Mg6AuCd6Sn12P23 (No. 1) by HSEsol => total magnetic moment per atom 0.0 μB per atom
BaNb8O14 (No. 55) by HSE => total magnetic moment per atom 0.0 μB per atom
Ba6MnNb4O18 (R-3m), (0001) surface, on: anion by r²SCAN => anion-site hydrogen adsorption energy ΔE_ads -1.14 eV
CaMgO2 (Pmmn) by r²SCAN => formation energy from the elements -3.0 eV per atom
KC2Sb (No. 11) by r²SCAN => total magnetic moment per atom 0.0 μB per atom
Ti3Al7 (C2/m), (401) surface by GGA-PBEsol => surface energy per unit area 1.5 J m⁻²
SrTiF6 (No. 132) by r²SCAN => computed band gap 5.2 eV
BaY2O2 (I4/mmm), (105) surface by r²SCAN+rVV10 => work function Φ 2.7 eV
Al12C5S8 (I-4), P on S's site by r²SCAN+rVV10, against HSE06's band edges => acceptor transition level of the dopant relative to the valence-band maximum 0.89 eV, deepest defect level measured from the nearest band edge 0.89 eV
Y5Ru2Rh2 (No. 139) by r²SCAN+rVV10 => atomic volume 21 Å^3/atom
AsN (P63mc) by r²SCAN+rVV10 => atomic volume 17 Å^3/atom
Ni2Te3 (No. 167) by r²SCAN => total magnetic moment per atom 0.0 μB per atom
β-SeO2 (No. 26) by G0W0 with spin-orbit coupling => computed band gap 5.9 eV
TaOsB(2 1 0) surface (No. 62) by r²SCAN => work function Φ 4.6 eV
InAl3Te6 (P1) by r²SCAN+rVV10 => mass density 4.86 g cm⁻³, E_coh 3.39 eV per atom
CdTe (No. 223) by r²SCAN+rVV10 => mass density 4.60 g cm⁻³, E_coh 2.28 eV per atom [experiment: CdTe (F-43m): density = 5.85 g/cm³ (300 K); CdTe (ZnS type, F-43m): cohesive energy = 99 kcal/mol, or 2.15 eV per atom (atomization enthalpy at 298 K, thermochemical cycle)]
Na4TiTeSe3 (No. 62) by r²SCAN+rVV10 => atomic volume 29 Å^3/atom
Ir3Pt19Cu2Si12 (P-42m), (113) surface by RPBE => DFT-RPBE adsorption energy E_ads of C 3.04 eV
WTc2Si (No. 8) by r²SCAN => computed band gap 0.0 eV
Li3TaO4 (P2/c), ion: H, by: interstitial, directions: 3 by HSE06 (on a learned potential's structures, which DFT didn't relax again where its forces were small, with any size correction from that potential's own relaxations, and in HSE06's lattice) => HSE06 3D percolation barrier for interstitial H migration 0.72 eV
Ac2Co (No. 62) by r²SCAN => atomic volume 31 Å^3/atom
LiTi2Ta6Nb10C15S6 (No. 162) by r²SCAN => mass density 8.02 g cm⁻³, formation energy with respect to competing phases 31 meV atom⁻¹, E_coh 7.25 eV per atom, total density of states (TDOS) at E_F 0.11 per eV per atom
Cs2Pr6MgBr20 (Fm-3m) by r²SCAN+rVV10 => mass density 5.03 g cm⁻³, formation energy with respect to competing phases 78 meV atom⁻¹
SrO3 (No. 41) by HSE => computed smallest valence-to-conduction band separation at the same k-point 4.48 eV